Calculated properties

Task: estimate the hybrid DFT (HSE06) result for hexagonal AlMoB4 (space group P6/mmm, no. 191) (remark: doubtful: it includes the strain energy of another functional's geometry).
Answer: energy of formation -0.2 eV/atom

Q: What does GFN1-xTB (tight binding) give for rutile-type ruthenium(IV) oxide (-1.5% biaxial strain in the (001) plane)?
A: The energy relative to the unstrained cell is 4.018 meV/atom and the mean in-plane stress, positive in tension is -4.734 GPa.

Q: What does B1WC give for monoclinic Cd2As3P (space group C2, no. 5)?
A: The calculated band gap is 1.2 eV.

Task: estimate the DFT (PBEsol) result for rhombohedral Ta4Ti (space group R-3m, no. 166) (-3.6% biaxial strain in the (0001) plane).
Answer: density of states within about 0.2 eV of the Fermi level 1.560 states/eV per atom, energy relative to the unstrained cell 42.14 meV/atom and mean in-plane stress, positive in tension -10.46 GPa